Computed values

1. defect chalcopyrite zinc aluminum telluride: r2SCAN meta-GGA ρ_calc 4.81 g/cm^3, decomposition energy (negative if stable) -15 meV/atom, cohesion energy 3.11 eV per atom; vs expt.: density 4.95 g/cm³ (defect chalcopyrite, structure uncertain)
2. GaTmO3 (21-30) surface (space group P63cm, hexagonal): r2SCAN meta-GGA surface formation energy 1.16 J/m2
3. In2ZnTeS3 (space group P2/m, monoclinic): r2SCAN+rVV10 net magnetic moment μ 0.00 μB per atom
4. chalcopyrite silver gallium disulfide: Boltzmann equation in r2SCAN+rVV10 coherence fraction κC/(κP + κC) at 300 K from r2SCAN BTE calculations 13.48 %, r2SCAN Boltzmann-transport lattice thermal conductivity anisotropy (highest/lowest direction) at 300 K 1.13, lattice thermal conductivity along the least conductive direction at 300 K (BTE, r2SCAN) 0.86 W/(m K), mean fractional phonon linewidth at T = 300 K from r²SCAN Boltzmann transport calculations 3.52 %, directionally averaged lattice thermal conductivity κL at 300 K from the r2SCAN phonon BTE 0.94 W/(m K); vs expt.: thermal conductivity 1.4 W/(m K) (chalcopyrite)